Computed values

According to rev-vdW-DF2, Cl on an outer site of S in free-standing monolayer TiS3 (remark: a carrier spreads over the cell; a lower bound, as the guest's own compounds aren't counted; not checked against measurements) has a formation energy of the neutral defect under Ti-rich conditions, with μ_Cl referenced to Cl2 gas of -1.38 eV and a formation energy of the neutral defect under S-rich conditions, with μ_Cl referenced to Cl2 gas of 0.00 eV.
At the r2SCAN+rVV10 level, Ti on W's site in free-standing monolayer WSe2 (2H) under 2% biaxial tension (remark: a lower bound, as the guest's own compounds aren't counted; not checked against measurements) shows a formation energy of the neutral defect (W-rich, Ti from hcp Ti) of -1.12 eV and a formation energy of the neutral defect (Se-rich, Ti from hcp Ti) of -2.71 eV.
At the rev-vdW-DF2 level, a single chlorine adatom on a free-standing 2H-MoS2 monolayer compressed biaxially by 2% (remark: not checked against measurements) shows a neutral defect formation energy referenced to Cl2 gas of 0.44 eV.
According to HSE06, Y on B's site in free-standing monolayer h-BN (remark: depends on the cell's size; a lower bound, as the guest's own compounds aren't counted; not checked against measurements) has a formation energy of the neutral defect (B-rich, Y from hcp Y) of 2.93 eV and a formation energy of the neutral defect (N-rich, Y from hcp Y) of 0.26 eV.
According to r2SCAN+rVV10, F_S–V_S complex with both defects in the same S plane of free-standing monolayer 2H-WS2 (remark: not checked against measurements) has a formation energy in the neutral charge state with gas-phase F2 and α-S as references of 2.63 eV.
At the r2SCAN+rVV10 level, Hf_Mo + H adatom pair in a suspended 2H-MoSe2 monolayer (remark: the same atoms are lower as another defect; not checked against measurements) shows a formation energy when neutral (from hcp Hf, H2 gas and bcc Mo) of -0.16 eV.